DFT results

[rev-vdW-DF2] HI on Si/Ti-terminated Ti₅Si₃(0001) (remark: this method missed its lab check; the program warned about an electronic state; some starts fell apart, so it may be short-lived): adsorption energy (negative if bound) = -0.86 eV
[PBEsol] Ni₅₄Al₃₆N₁₀ (amorphous), melt-quenched, begun with parallel moments (remark: a learned potential made the glass): shortest distance from N to the nearest N = 2.68 Å, shortest distance from N to the nearest Al = 1.80 Å, shortest distance from N to the nearest Ni = 1.80 Å, shortest distance from Al to the nearest Al = 2.53 Å, shortest distance from Al to the nearest Ni = 2.24 Å, shortest distance from Ni to the nearest Ni = 2.28 Å
[r²SCAN ΔSCF on r²SCAN+rVV10 geometries] (2×2)-O/Ru(0001) (0.25 ML, hcp hollow), C atom (bonded to 3 H and N; C-N 1.46 Å) of intact adsorbed SiH2(NMe2)2, coverage 0.99 per nm² (remark: its lab check passed, but had no case like this; at best metastable, as a reacted form is lower; a bond of the surface opens): core-level C 1s binding energy (from the Fermi level, calibrated to one measured line) = 285.11 eV
[HSE06 ΔSCF on r²SCAN geometries] amorphous In-Ga oxide (In:Ga = 3:1), In atom (with a share of the trapped electrons; neighbours O at 2.07, 2.10, 2.11 and 2.54 Å; nearest metal Ga at 2.67 Å; 1.87 Å from the defect) at an O vacancy holding one H (charge -1; as H on metal; the missing O was bonded to 3 In and 1 Ga; nearest metals Ga at 1.7 Å, In at 1.9 Å, In at 2.4 Å, In at 2.5 Å and In at 3.6 Å) (remark: not checked against measurements; a learned potential made the glass; it may ionize in a larger cell; metals trap two of the electrons, and in HSE06 such forms are almost never as stable as charge +1; without the cell's charged background, about 0.2 eV higher per unit of positive charge): core-level In 3d binding-energy shift (relative to its element's mean in the defect-free film) = -0.46 eV
[DD-RSH-CAM] monoclinic diarsenic triselenide, Co substitutional on As (Co_As), on the 4e site with 3 Se neighbours at a mean 2.42 Å (remark: a further charge may be stable; this method missed its lab check): highest stable charge = 2 e, lowest stable charge = -1 e
[HSE06-D3(BJ)//r²SCAN+rVV10] hydroxylated α-Al₂O₃(0001) surface bearing 15.3 bridging OH per nm², reaction O-H* + (O)2SiH(NMe2)* → (O)3SiH* + HNMe2 (later ligand exchange; following O-H* + SiH(NMe2)3 → O-SiH(NMe2)2* + HNMe2 and then O-H* + O-SiH(NMe2)2* → (O)2SiH(NMe2)* + HNMe2; the grafted Si is bonded to two O of the surface), 1.37 nm² cell (remark: r2SCAN+rVV10 missed its lab check on barriers; a higher saddle may lie on the way): activation barrier = 0.85 eV
[r²SCAN with HSE06 band edges] anosovite-type tritantalum pentanitride, Co substitutional on Ta (Co_Ta), on the 4c site with 6 N neighbours at a mean 2.08 Å (remark: less sure for a partly filled d or f shell; this method missed its lab check): transition level above valence band (+3/+2) = 1.10 eV, transition level below conduction band (+3/+2) = 1.17 eV, transition level above valence band (+2/-2) = 1.21 eV, transition level below conduction band (+2/-2) = 1.06 eV, transition level above valence band (-2/-3) = 1.31 eV, transition level below conduction band (-2/-3) = 0.96 eV
[HSE06 ΔSCF] Al₀.₂₅Ga₀.₇₅N/GaN(0001) with the Al₀.₂₅Ga₀.₇₅N coherently strained to the substrate, N atom (bonded to 4 Ga at 1.86 to 2.01 Å; 3.2 Å from the defect's centre; 6.1 Å into the GaN from the interface at the N face (000-1) of GaN) at an N vacancy (charge +3; 6.2 Å into the GaN from the interface at the N face (000-1) of GaN) in a stack (remark: atoms' shifts narrowly missed their lab check; one small model of the interface; the alloy is an ordered stand-in): core-level N 1s binding-energy shift (relative to the same atom without the defect) = 1.30 eV
[LAK on r²SCAN geometries] amorphous ternary oxide containing indium and zinc in a mole ratio of 1 to 1, In atom (bonded to 6 O at 2.13 to 2.32 Å), defect-free, quenched sample 6 (remark: such values missed their lab check, which had only other elements; a learned potential made the glass): quadrupole coupling C_Q of ¹¹⁵In = 211 MHz
[r2SCAN] hafnium disilicide [Cmcm], hafnium-on-silicon-site plus silicon monovacancy pair (remark: this method missed its lab check on diffusion in compounds; the path runs obliquely to this direction): migration barrier (along a) = 1.35 eV, activation energy of diffusion, formation plus migration (along a, stoichiometric crystal at 300 °C) = 5.42 eV, migration barrier counted from the lowest metastable state on its path (along a) = 1.22 eV
[rev-vdW-DF2] SiH4 adsorbed on Si-terminated NbSi2(10-12) precovered with 16.3 F per nm², 1.53 nm² cell (remark: the surface itself rearranges; it may split as it lands; the layer has a lower arrangement that the search missed; may include a further rebuilding of the surface): net Bader charge on the adsorbate = 0.03 e, work function change on adsorption = -0.03 eV, highest harmonic wavenumber of the adsorbate = 2193 cm-1
[r²SCAN+rVV10] adsorbate-free W(110), C atom (bonded to 3 H and N; one of 8 alike) of intact adsorbed Zr(NMe2)4, coverage 0.88 per nm² (remark: at best metastable, as a reacted form is lower): shortest bond length C-H = 1.09 Å, longest bond length C-H = 1.11 Å, bond length C-N = 1.47 Å, height above the adsorbate-free surface's top heavy atom = 2.9 Å